Computed values

Crystal & Space group & System & Method & Remark & Result \\
\hline
an O vacancy near the interface of SiO2 on 4H-SiC(11-20) & - & 1.7 Å into the amorphous SiO2 from interface 2, at a site bonded to 2 Si & TASK & one site in one model; a metastable level in HSE06; the defect moves or rebonds away from this site; the same calculation in HSE06 missed its lab check & transition level above valence band of 4H-SiC (+2/+1) 0.88 eV; transition level above valence band of 4H-SiC (+1/0) 0.72 eV \\
amorphous indium gallium zinc oxide with an atomic ratio of In:Ga:Zn = 3:2:1 & - & O atom (bonded to 3 In; to 4 In without the defect; 2.36 Å from the defect) at an O vacancy holding two H (charge +2; as one H on metal and a hydroxyl; the missing O was bonded to 2 In and 1 Zn; nearest metals In at 1.9 Å, Zn at 2.3 Å, In at 2.6 Å, Ga at 2.9 Å and Ga at 3.3 Å) & LAK on r2SCAN geometries & such values missed their lab check; a learned potential made the glass & quadrupole coupling C_Q of ¹⁷O 4.04 MHz \\
IrAl & Pm-3m & - & PBEsol + non-self-consistent spin-orbit coupling on rescaled r2SCAN geometries & not checked against measurements & bulk ballistic conductance per area at 300 K (along [111]) 0.311 ×10¹⁵ S/m² \\
LuIrGe & Pnma & r2SCAN structure, axes b < a < c & HSE06 & - & product ρλ of resistivity and mean free path (constant mean free path, along a) 67.1 ×10⁻¹⁶ Ω m²; product ρλ of resistivity and mean free path (constant mean free path, along b) 43.6 ×10⁻¹⁶ Ω m²; product ρλ of resistivity and mean free path (constant mean free path, along c) 45.4 ×10⁻¹⁶ Ω m²; product ρλ of resistivity and mean free path (constant mean free path, from the conductivity's mean over directions) 50.1 ×10⁻¹⁶ Ω m² \\
isolated neutral Al–Sc atom pair & - & lowest electronic state found, spin-unrestricted & scalar-relativistic r2SCAN & - & net number of unpaired spins (1 Å apart) 4; net number of unpaired spins (1.2 Å apart) 0.00; net number of unpaired spins (1.3 Å apart) 0.00; net number of unpaired spins (1.4 Å apart) 0.00; net number of unpaired spins (1.5 Å apart) 0.00; net number of unpaired spins (1.6 Å apart) 0.00 \\
fcc Cu & - & - & LAK & not checked against measurements & ballistic conductance per area (across the (001) plane) 1.10 ×10¹⁵ S/m²; ballistic conductance per area (across the (110) plane) 1.17 ×10¹⁵ S/m²; ballistic conductance per area (across the (111) plane) 1.11 ×10¹⁵ S/m²; ballistic conductance per area (mean over all planes) 1.14 ×10¹⁵ S/m² \\
HfO2 in the antipolar Pbca structure with a cation-site Zr doping level of 75% & - & stress-free, one quasi-random Zr24Hf8O64 cell & r²SCAN & - & shortest edge of the pseudocubic cell 5.035 Å; middle edge of the pseudocubic cell 5.089 Å; longest edge of the pseudocubic cell 5.259 Å \\
HfO2 glass & - & reaction Hf-O + H2O → Hf-OH + H-O of one molecule with one Hf-O bond, at one 2.21 Å bond picked as typical, with the attacked Hf bonded to 6 O, and the leaving O to 4 Hf at angles of 92°, 97° and 121° to the bond & r2SCAN on r2SCAN+rVV10 geometries & barely checked against measurements; a learned potential made the glass; other bonds change too; probably about 0.2 eV too low, to judge by coupled cluster on molecules; the search is unsure in glasses with a metal & transition-state energy (relative to the free gas and the empty glass) 1.65 eV; activation barrier (from the molecule's lowest state beside the bond) 0.46 eV \\
4H-SiC & P63mc & Si on C's site next to a vacancy of C, 4H polytype, charge +2, on the C site with 4 Si at 1.89 Å & r²SCAN & such values missed their lab check; the frozen core may make Si's shifts 10 to 20% too large & initial-state Si 2p binding-energy shift from the perfect crystal (one atom 3.2 Å from the defect's centre) 1.13 eV; initial-state Si 2p binding-energy shift from the perfect crystal (one atom 3.5 Å from the defect's centre) 0.11 eV \\
gaseous WH2Cl⁺ & - & triplet, cation of: chlorodihydridotungsten & ωB97M-V//ωB97X-D3(BJ) & the singlet is spin-contaminated, so the true gap is probably about twice this & electronic energy of the singlet relative to the triplet 0.32 eV \\
InGaZnO4 in the amorphous phase & - & O atom (neighbours Ga at 1.81 Å (which has 4 O), Zn at 1.93 Å (4 O), Zn at 2.00 Å (4 O)), defect-free, quenched sample 7, 1 eV broadening, energy scale calibrated to ZnO's measured peak & LAK with a full core hole on r2SCAN geometries & not checked against measurements; a learned potential made the glass & peak cross-section of the O K-edge absorption (1st of 2 peaks) 1.18 Mb; peak cross-section of the O K-edge absorption (2nd of 2 peaks) 0.40 Mb \\
gaseous Mo(C4H6)(CO)3⁺ & - & doublet, cation of: (butadiene)tricarbonylmolybdenum & ωB97X-D3(BJ) & - & lowest Hirshfeld spin population on one carbonyl ligand 0.04; highest Hirshfeld spin population on one carbonyl ligand 0.16 \\
pristine Ru(0001) & - & tricarbonyl(trimethylenemethane)ruthenium adsorbed on a full inhibitor layer of trimethylamine (bound by NMe3 → C3H8N* + ½ H2; 3.2 per nm²), less one molecule per cell,, 1.57 nm² cell & transition-state theory on optB88-vdW//r2SCAN+rVV10 & not checked against measurements; it binds more strongly between the inhibitors; with estimated vibrations & Arrhenius activation energy of molecular desorption (250 °C) 0.78 eV; log10 of the rate constant of molecular desorption in s⁻¹ (150 °C) 8.2; log10 of the rate constant of molecular desorption in s⁻¹ (250 °C) 10.0; log10 of the rate constant of molecular desorption in s⁻¹ (350 °C) 11.2 \\
one N atom replacing one O atom in a-Ga2O3 & - & at an O site originally bonded to Ga at 1.83 Å, Ga at 1.93 Å, Ga at 1.95 Å & r²SCAN & a learned potential made the glass; not checked against measurements, and a related check on crystals missed; one site in one model & reaction energy of filling the O vacancy (negative if favourable) (from ½N2, charge 0 when empty and -1 when filled, Fermi level at the conduction band minimum) -1.34 eV; reaction energy of filling the O vacancy (negative if favourable) (from ½N2, charge +2 when empty and -1 when filled, Fermi level at the conduction band minimum) -1.88 eV \\
TiSi (111) surface & Pnma & outer planes as cut: Ti/Ti/Si/Ti at depths of 0.0/0.3/0.5/0.7 Å, axes: 6.5 × 3.6 × 5.0 Å & r2SCAN+rVV10//rev-vdW-DF2 & not checked against measurements & work function 3.6 eV \\
reaction RuHF2⁺(g) → RuF2⁺(g) + H(g) & - & - & ωB97M-V//ωB97X-D3(BJ) & not checked against measurements & dissociation energy at 0 K 2.03 eV \\
am-Al2O3 with a surface F concentration of 7.2 at./nm² & - & Zr atom (bonded to 4 Cl, and to F and O of the surface) of intact adsorbed ZrCl4, coverage 0.90 per nm² & r2SCAN+rVV10 & one small patch, and a learned potential made the glass; the surface is metastable, as it has a lower form; a bond of the surface opens & shortest bond length Zr-Cl 2.31 Å; longest bond length Zr-Cl 2.57 Å; bond length Zr-F (to the surface) 2.14 Å; bond length Zr-O (to the surface) 2.50 Å; height above the adsorbate-free surface's top heavy atom 0.7 Å \\
elementary step WCl4* + * → WCl3* + Cl* on W(110) & - & - & rev-vdW-DF2 & this method puts whole depositions too far uphill & reaction energy (each species adsorbed separately) -0.52 eV \\
bare, unpassivated (110) RuAl & - & C atom (bonded to 3 H and C; one of 4 alike) of intact adsorbed SiH3(NiPr2), coverage 1.00 per nm² & RPBE ΔSCF on r2SCAN+rVV10 geometries & not checked against measurements; at best metastable, as a reacted form is lower; the hole is probably overscreened in this small cell & core-level C 1s binding-energy shift (relative to C bonded to 3 H and C in gaseous SiH3(NiPr2), after adding the adsorbate-free surface's work function) -0.71 eV \\
the reaction SiCl4* → SiCl3* + Cl* on Rh(211) & - & - & harmonic transition-state theory on rev-vdW-DF2 & this method missed its lab check on barriers; the saddle is mainly another motion than the bond's breaking; further bonds break past the saddle & log10 of the forward rate constant in s⁻¹ (200 °C) 11.3; log10 of the forward rate constant in s⁻¹ (300 °C) 11.5; log10 of the forward rate constant in s⁻¹ (400 °C) 11.6; log10 of the backward rate constant in s⁻¹ (300 °C, per site at unit coverages) -7.8; log10 of the reaction probability per collision from the gas (300 °C) 0.0 \\
alpha-Si3N4 & - & interstitial zinc & r2SCAN with HSE06 band edges & a lower state may be missing; the guest may have taken a host atom's site; a further charge may be stable; the carriers may be the host's own; a charge may not be stable & lowest stable charge -4 e \\
PtSi (101) surface & Pnma & outer planes as cut: Pt/Pt/Pt2/Si at depths of 0.0/0.1/1.6/1.8 Å, axes: 5.7 × 3.6 × 6.0 Å & rev-vdW-DF2 & not checked against measurements & surface energy (at mid-range chemical potentials) 2.8 J/m2; surface energy (Si-poor limit) 2.5 J/m2; surface energy (Si-rich limit) 3.0 J/m2 \\
ligand-exchange pathway from Zn(CH3)2 + Si2H6 to ZnH(CH3) + CH3SiH2SiH3 in the gas phase & - & - & PBE0-D3(BJ)//ωB97X-D3(BJ) & not checked against measurements & reaction enthalpy at 298 K -12.6 kJ/mol \\
C14 ZrAl2 & P6_3/mmc & - & rev-vdW-DF2 & - & highest phonon frequency, without LO-TO splitting 471 cm-1; zero-point energy 0.043 eV/atom; vibrational entropy at 298 K per mole of formula units 76.4 J/(mol K) \\
gaseous TaOF2 & - & name: difluorooxotantalum & binary-encounter-Bethe (BEB) theory on Hartree-Fock orbitals with an ωB97M-V threshold & not checked against measurements; Hartree-Fock's electronic state may differ from DFT's & total electron-impact ionization cross section at 70 eV 6.58 Å²; total electron-impact ionization cross section at 100 eV 6.91 Å²; total electron-impact ionization cross section at 200 eV 6.18 Å²; total electron-impact ionization cross section at 500 eV 4.00 Å²; total electron-impact ionization cross section at 1000 eV 2.53 Å² \\
gas-phase reaction GeCl2(OMe2) → GeCl2 + Me2O & - & - & ωB97M-V//PBE0-D3(BJ) & not checked against measurements & bond dissociation enthalpy at 298 K 65.0 kJ/mol; Gibbs energy of reaction at 298 K and 1 bar 21 kJ/mol; Gibbs energy of reaction at 500 K and 1 bar -10 kJ/mol; Gibbs energy of reaction at 700 K and 1 bar -39 kJ/mol \\
α-cristobalite SiO2(101) with 4.9 Q³ silanols/nm² & - & C atom (in C3H8AlO2; bonded to 3 H and C; one of 2 alike) of the adsorbed product of the step O-AlMe(OiPr)* + H2O → O-Al(OH)(OiPr)* + CH4 (earlier: AlMe2(OiPr) monomer binds at O-H and loses Me as CH4), coverage 0.61 per nm² & r2SCAN ΔSCF on r2SCAN+rVV10 geometries & not checked against measurements; the product may have lower forms & core-level C 1s binding-energy shift (relative to C bonded to 3 H and C in gaseous AlMe2(OiPr)) -0.23 eV; initial-state part of the C 1s shift (relative to C bonded to 3 H and C in gaseous AlMe2(OiPr)) 0.25 eV; final-state (screening) part of the C 1s shift (relative to C bonded to 3 H and C in gaseous AlMe2(OiPr)) -0.48 eV \\
CuAl & C2/m & jump of one host Al atom into a neighboring Al vacancy, 2.87 Å jump with fractional vector 0.16, -0.5, -0.04, from the 2d Al site to the 4i Al site whose nearest neighbor is Cu at 2.43 Å, cell with β = 125° & PBEsol + a wind-force scattering model & the same calculation in r2SCAN missed its lab check & electron-wind coefficient K, the wind's effective charge times the resistivity (negative if pushed along the electron flow) (current along the jump) -75 μΩ cm \\
amorphous Ga-Zn oxide (Ga:Zn = 1:2) & - & Ga atom (neighbours O at 1.81, 1.81 and 1.92 Å; nearest metal Zn at 2.55 Å; 3.02 Å from the defect) with the most spin in its sphere at an O vacancy holding one H (charge 0; as H on metal; the missing O was bonded to 2 Ga and 1 Zn; nearest metals Zn at 1.6 Å, Ga at 1.8 Å, Zn at 3.0 Å, Ga at 3.0 Å and Zn at 3.4 Å) & r²SCAN & a learned potential made the glass; this form is never the stable one in HSE06 & net s spin on the atom (in its PAW sphere) 0.056 electrons; net p spin on the atom (in its PAW sphere) 0.097 electrons; net d spin on the atom (in its PAW sphere) 0.019 electrons \\
AlN(10-10) with all Al on-top sites singly occupied by NH2 and all N on-top sites by H & - & band of the bend of NH bonded to three Al (the higher in wavenumber of 2 such; 2 modes per cell) at the reacting site before the step N-H* + HfCl4 → N-HfCl3* + HCl, 0.9 nm² cell & HSE06-D3(BJ) & not checked against measurements & infrared intensity (per cell, field normal to the surface) 0.1 km/mol \\
the aqueous cleavage of the Hf-O bond of Hf(OH)3-OY(OH)2(H2O) (a cluster model of doped or mixed HfO2) by HF with H3O⁺ & - & 3 further explicit waters, etchant at 1 mol/L, its parts already together, a path on which the metal first binds the new group & r2SCAN-D4/SMD//B3LYP-D4 & this method missed its lab check; the metal has fewer neighbors than in many solids, so may react far more easily than its film; the metal may hold too few waters; ωB97M-V's barriers on metals are below measured ones; forms with a further bridge, which can be much lower, were left out & Gibbs energy barrier at 25 °C (largest rise from the reactants or any minimum reached first) 38.8 kJ/mol; log10 of the Eyring rate per bond in s⁻¹ (25 °C, 1 mol/L of preassociated etchant) 6.0 \\
Ru single atom on pristine 1T-phase SnS2 monolayer, free-standing & - & - & rev-vdW-DF2 on r2SCAN+rVV10 geometries & the same calculation in r2SCAN+rVV10 missed its lab check; may not be converged & binding energy (at its deepest site, against the free atom, positive if bound) 5.58 eV; energy relative to the free atom (at the transition state for passing through) -3.54 eV \\